First-principles data

Calculations on the Fe₅Co(1 1 0) surface [Cmmm] with r2SCAN meta-GGA yield a γ_surf of 2.67 J m-2.

Calculations on the In₅Bi₃(1 1 0) surface [I4/mcm] with r2SCAN+rVV10 yield a γ_surf of 0.53 J m-2.

Calculations on the (001) surface of Ba4AuSn11O16 [P1] with r2SCAN meta-GGA yield a γ_surf of 0.27 J m-2.

Calculations on the Ta₂V₃Si(202̄1) surface [P6₃/mmc] with DFT (PBEsol) yield a γ_surf of 2.85 J m-2.

Calculations on the barium manganese fluoride(0 4 1) surface [Cmc2₁] with r2SCAN+U yield a γ_surf of 0.52 J m-2.

With r2SCAN+rVV10, we obtain for the Gd₃BiO₃(1 0 2̄) surface [C2/m] a γ_surf of 0.93 J m-2.

Calculations on the ThIr₃Si₂(112̄1) surface [P6/mmm] with r2SCAN+rVV10 yield a γ_surf of 2.00 J m-2.

With r2SCAN meta-GGA, we obtain for the (100) surface of Cd2UO5 [C2/c] a γ_surf of 0.72 J m-2.

With r2SCAN meta-GGA, we obtain for the (01-13) surface of Ti3Ni4Ga2 [P-3m1] (no spin) a γ_surf of 2.03 J m-2.

Calculations on the (110) surface of Cu2NiO4 [C2/c] with r2SCAN meta-GGA yield a γ_surf of 1.20 J m-2.

With r2SCAN meta-GGA, we obtain for the (10-11) surface of Nb2Ni3Si [P63/mmc] a γ_surf of 2.67 J m-2.

Calculations on the BaCu₂Te₂(2 1 0) surface [Pnma] with r2SCAN meta-GGA yield a γ_surf of 0.41 J m-2.

Calculations on the (010) surface of Co3Be5 [Cmmm] (no spin) with r2SCAN meta-GGA yield a γ_surf of 2.92 J m-2.

Calculations on the LiCu₂Si(3 3 1) surface [Fm3̄m] with r2SCAN meta-GGA (remark: perhaps lowered by a distortion) yield a γ_surf of 1.10 J m-2.

Calculations on the (40-1) surface of Ca2Mn2As2O [C2/m] with r2SCAN meta-GGA yield a γ_surf of 0.72 J m-2.

With r2SCAN meta-GGA, we obtain for the SrPbBr₂F₂(1 0 3) surface [P4mm] a γ_surf of 0.35 J m-2.